{"formula": "polar orthorhombic (Pca21) ZrO2 with Mg on 9.38% of the cation sites and compensating vacancies on 4.69% of the O sites", "case": "stress-free, one quasi-random Zr29Mg3O61 cell, uniform polarization reversal with oxygen crossing the cation planes, through Pbcm", "xc": "HSE06 on r2SCAN+rVV10 geometries", "remark": "not checked against measurements; a more distorted form of the stress-free polar phase is lower", "ferroelectric switching barrier [meV per formula unit]": 166.1}
{"formula": "Y-substituted wurtzite Al0.67Sc0.33N (12.5% cation-site substitution)", "case": "zero pressure, single Al26Sc16Y6N48 SQS realization, lowest switching path found with all atoms free to move independently, 48 f.u.", "xc": "r2SCAN+rVV10", "remark": "not checked against measurements", "ferroelectric switching barrier [meV per formula unit]": 52.0}
{"formula": "wurtzite AlN with B on 16.7% of the cation sites", "case": "(0001) film at +3% biaxial strain, one quasi-random Al40B8N48 cell, uniform polarization reversal through the layered hexagonal structure", "xc": "r2SCAN+rVV10", "remark": "not checked against measurements", "ferroelectric switching barrier [meV per formula unit]": 257.5, "energy offset of the reversed-polarization state from the starting state, without dopant migration [meV per formula unit]": 3.2}
{"formula": "Pca2₁ ZrO2 with an uncompensated oxygen-vacancy concentration of 6.25% of the O sublattice", "case": "Zr32O60 cell at zero stress, most favorable ferroelectric switching path found without constraints in 32 formula units", "xc": "HSE06 on r2SCAN+rVV10 geometries", "remark": "not checked against measurements; the saddle is unconfirmed; its saddle is one of uniform reversal; a path that begins at a vacancy wasn't tried", "ferroelectric switching barrier [meV per formula unit]": 37.2}
{"formula": "B-substituted wurtzite AlN (4.17% cation-site substitution)", "case": "0 GPa, one Al46B2N48 quasirandom supercell, spatially uniform +P to −P switching through P6_3/mmc", "xc": "r2SCAN", "remark": "not checked against measurements", "ferroelectric switching barrier [meV per formula unit]": 264.4, "energy offset of the reversed-polarization state from the starting state, without dopant migration [meV per formula unit]": 0.0}
{"formula": "Lu-substituted wurtzite GaN (50% cation-site substitution)", "case": "0 GPa, one Ga24Lu24N48 quasirandom supercell, spatially uniform +P to −P switching through P6_3/mmc", "xc": "r2SCAN+rVV10", "remark": "not checked against measurements", "ferroelectric switching barrier [meV per formula unit]": 129.1, "energy offset of the reversed-polarization state from the starting state, without dopant migration [meV per formula unit]": 4.3, "c-axis spontaneous polarization, half the polarization change on switching [μC/cm2]": 95.0}
{"formula": "polar orthorhombic (Pca21) ZrO2 with Ga on 3.12% of the cation sites and F on 1.56% of the anion sites", "case": "stress-free, one quasi-random Zr31GaO63F cell, lowest unconstrained path found for polarization reversal in 32 formula units", "xc": "PBEsol", "remark": "not checked against measurements", "ferroelectric switching barrier [meV per formula unit]": 33.5}
{"formula": "polar orthorhombic (Pca21) ZrO2", "case": "-1% biaxially strained (001) film, homogeneous polarization reversal along the T-phase path", "xc": "PBEsol", "remark": "not checked against measurements", "ferroelectric switching barrier [meV per formula unit]": 43.4, "c-axis spontaneous polarization, half the polarization change on switching [μC/cm2]": 57.8}
{"formula": "Gd- and Nb-codoped o-HfO2 (Pca2₁), Gd at 6.25% and Nb at 6.25% of the cation sublattice", "case": "zero pressure, single Hf28Gd2Nb2O64 SQS realization, lowest switching path found with all atoms free to move independently, 32 f.u.", "xc": "r2SCAN", "remark": "not checked against measurements; its saddle is one of uniform reversal", "ferroelectric switching barrier [meV per formula unit]": 52.1}
{"formula": "Hf0.5Zr0.5O2:Al (Pca2₁, 6.25% cation-site substitution, 1.56% of O sites vacant for charge balance)", "case": "(111) epitaxial film, biaxial strain of 0%, alloy modelled by one Hf15Zr15Al2O63 SQS, spatially uniform switching where the spacer layers turn polar and the polar layers turn into spacers", "xc": "r2SCAN+rVV10", "remark": "not checked against measurements; the band's highest image may be no saddle; another path to the same state is lower", "ferroelectric switching barrier [meV per formula unit]": 56.6}
{"formula": "Ti-alloyed polar Pca2₁ Hf0.5Zr0.5O2 with Ti on 6.25% of cation sites", "case": "(001) thin film, 0% epitaxial strain, one Hf15Zr15Ti2O64 SQS supercell, lowest unconstrained path found for ferroelectric switching of 32 f.u.", "xc": "LDA", "remark": "not checked against measurements", "ferroelectric switching barrier [meV per formula unit]": 31.9}
{"formula": "Ti-alloyed polar Pca2₁ Hf0.5Zr0.5O2 with Ti on 3.12% of cation sites", "case": "zero stress, one Zr16Hf15TiO64 SQS supercell, coherent switching path through the t-phase", "xc": "HSE06 on r2SCAN+rVV10 geometries", "remark": "not checked against measurements", "ferroelectric switching barrier [meV per formula unit]": 51.9}